Q: What does r2SCAN+rVV10 give for BiIn2Te3 (No. 164)?
A: The mass per unit volume is 7.23 g/cm3, the energy above the lowest-energy combination of other phases is 55 meV/atom, the cohesion energy is 2.87 eV/atom and the electronic density of states at the Fermi level N(E_F) is 0.42 per eV per atom.

Task: estimate the r2SCAN+rVV10 result for Ag2HgGeSe2S2 (No. 1).
Answer: mass per unit volume 6.18 g/cm3, energy above the lowest-energy combination of other phases 14 meV/atom and cohesion energy 3.09 eV/atom

Q: What does r2SCAN+U give for Mn21O40 (No. 1)?
A: The mass per unit volume is 4.42 g/cm3 and the energy above the lowest-energy combination of other phases is 74 meV/atom.

Q: What does DFT (r2SCAN) give for NiRhGe2 (No. 26)?
A: The mass per unit volume is 8.96 g/cm3, the energy above the lowest-energy combination of other phases is 0 meV/atom, the cohesion energy is 4.88 eV/atom and the electronic density of states at the Fermi level N(E_F) is 0.36 per eV per atom.